Computed values

Calculations on the second transition state in the aqueous cleavage of the Hf-O bond of Hf(OH)3-OHf(OH)3 (a cluster model of HfO2) by HF2⁻ with NH4⁺ (3 further explicit waters, etchant at 1 mol/L, its parts already together, a path on which the metal first binds the new group; at this point: Hf-F forms) with ωB97M-V/SMD//B3LYP-D4 yield a Hf-O Wiberg bond order (bond to the leaving group) of 0.46, an intrinsic atomic orbital charge on the central Hf of 1.75 e, an intrinsic atomic orbital charge on the leaving O of -0.83 e and a Hf-F Wiberg bond order (forming bond) of 0.11.